Calculated properties

Calculations on the reaction HF(g) → HF(surface, split or whole) on GaN(10-10) terminated with one F per top Ga and one H per top N, after adsorption of 2.0 HF per nm² (simulation cell with a 0.99 nm² cross-section parallel to the surface) with rev-vdW-DF2//r2SCAN+rVV10 (remark: not checked against measurements) yield a mean reaction energy (from zero up to this coverage) of -0.50 eV and a mean reaction energy (from 1.0 per nm² up to this coverage) of -0.51 eV.

With G0W0@ωB97X-D3(BJ)//ωB97X-D3(BJ), we obtain for gaseous AsCl (name: arsenic monochloride) (remark: not checked against measurements) a binding energy of occupied level 7 (counted from the highest, with levels of like energy grouped) of 19.4 eV and a binding energy of occupied level 8 (counted from the highest, with levels of like energy grouped) of 25.7 eV.

Calculations on a tantalum substitutional on zirconium adjacent to a magnesium substitutional on zirconium in monoclinic ZrO2 [P21/c] (charge 0, spin 1/2, about C1 symmetry, nucleus: O with 3 Zr at 2.03 to 2.18 Å, 2.92 Å from the atom with the most spin) with HSE06 (remark: this charge is never the stable one) yield a net p spin on the atom (in its PAW sphere) of 0.022 electrons.

Calculations on the band of the Si-O stretch of O bonded to three Hf and Si (one mode per cell) at the reacting site after the step O-H* + SiCl4 → O-SiCl3* + HCl on hydroxylated monoclinic HfO2(-111), with 2.3 terminal OH and 2.3 bridging OH per nm² (1.3 nm² cell) with PBEsol (remark: not checked against measurements; the product may have lower forms) yield an infrared intensity (per cell, field normal to the surface) of 150 km/mol.

Calculations on As diffusion along the Σ5 (310)[001] symmetric tilt grain boundary in fcc Rh with r2SCAN (remark: this method missed its lab check) yield a segregation energy from its most stable site in bulk Rh (negative if bound) of -1.04 eV.

Calculations on Ge at the [1-100](11-24) STGB in hcp Ru (tilt axis [1-100], boundary plane (11-24)) (solute coverage of one atom per 0.65 nm²) with r2SCAN (remark: this method missed its lab check) yield a segregation energy from a substitutional site in bulk Ru (negative if bound) (most stable site) of -1.04 eV.

Calculations on Ru on Ga's site in luzonite Ga3AlAs4 [P-43m] (an ordered alloy) with DD-RSH-CAM yield a highest stable charge of 1 e and a lowest stable charge of -2 e.

Calculations on gaseous butyrolactone (name: γ-butyrolactone) with G0W0@ωB97X-D3(BJ)//ωB97X-D3(BJ) (remark: not checked against measurements) yield a binding energy of occupied level 13 (counted from the highest, with levels of like energy grouped) of 21.0 eV, a binding energy of occupied level 14 (counted from the highest, with levels of like energy grouped) of 23.9 eV, a binding energy of occupied level 15 (counted from the highest, with levels of like energy grouped) of 25.9 eV, a binding energy of occupied level 16 (counted from the highest, with levels of like energy grouped) of 31.7 eV and a binding energy of occupied level 17 (counted from the highest, with levels of like energy grouped) of 33.9 eV.

With r2SCAN+rVV10, we obtain for W(CO)6 on fluorinated cubic bixbyite In2O3(111) with F_br at 3.4 nm⁻² (molecular adsorption, coverage 0.56 nm⁻²) a deformation energy of the surface of 0.03 eV, a deformation energy of the adsorbate of 0.05 eV, an interaction energy of the deformed adsorbate and surface of -0.80 eV and a nonlocal dispersion term of the adsorption energy of -0.46 eV.

Calculations on an O atom (bonded to 1 In, 1 Ga and 2 Zn; 2.62 Å from the defect) at interstitial H (charge +1; as a hydroxyl; nearest metals Ga at 2.5 Å, In at 2.6 Å, Zn at 2.7 Å, In at 2.8 Å and Ga at 2.8 Å) in amorphous InGaZnO_x (In/Ga/Zn molar ratio 2/3/1) with LAK on r2SCAN geometries (remark: such values missed their lab check; a learned potential made the glass) yield a quadrupole coupling C_Q of ¹⁷O of 1.95 MHz.

Calculations on the reaction Si-Si + H2 → Si-H + H-Si of one molecule with one Si-Si bond in a-SiOₓ (x = 1.5, Si44O66 model) (reacting bond 2.36 Å, picked for a low TS and a low product, attacked Si CN = 2 O + 2 Si, leaving Si CN = 2 O + 2 Si, angles to the bond 100°/101°/108°) with r2SCAN on r2SCAN+rVV10 geometries (remark: the same calculation in r2SCAN+rVV10 missed its lab check on reaction energies; the glass is a bond-switching model) yield a reaction energy (from the free gas and the empty glass, negative if favourable) of -0.71 eV.

With HSE06//r2SCAN+rVV10, we obtain for the reaction OH(surface) + HBr(g) → Br(surface) + H2O(g) on hydroxylated tetragonal SrTiO3(001) surface with SrO termination in reconstructed form, carrying OH that bridge two Sr and lattice OH, after 6.6 OH per nm² were exchanged for Br (simulation cell with a 1.21 nm² cross-section parallel to the surface) (remark: not checked against measurements; a rebuilt layer, which a real surface needn't reach) a mean reaction energy (from zero up to this coverage) of -0.74 eV and a mean reaction energy (from 5.0 per nm² up to this coverage) of -0.37 eV.